First-principles data

We ran r2SCAN+rVV10//rev-vdW-DF2 on Mo(acac)3 adsorbed on Mo(110) precovered with 4.6 CH3 per nm² (1.75 nm² cell, acac: acetylacetonate) (remark: the same calculation in rev-vdW-DF2 missed its lab check on clean surfaces) and found that its adsorption energy E_ads (negative = bound) is -3.52 eV and its change in adsorbate binding energy from the clean surface (positive = weakened, negative = strengthened) is 3.76 eV.